{"compound": "clean GaP(001)-2×4 with mixed dimers", "system": "neutral Al atom on Ga's site, 2.36 nm² cell", "method": "r²SCAN+rVV10", "average Al-host bond distance d_avg (surface atomic layer) [Å]": 2.47, "mean length of the Al atom's bonds to the host (in the second atomic layer (a fourfold site next to one cation)) [Å]": 2.46, "mean length of the Al atom's bonds to the host (in the second atomic layer (a fourfold site next to two cations)) [Å]": 2.48, "mean length of the Al atom's bonds to the host (in the second atomic layer (a threefold site next to one cation)) [Å]": 2.42, "d̄_Al-host, fourth atomic layer [Å]": 2.40, "mean Al-host bond distance (Al in the 6th atomic layer) [Å]": 2.37}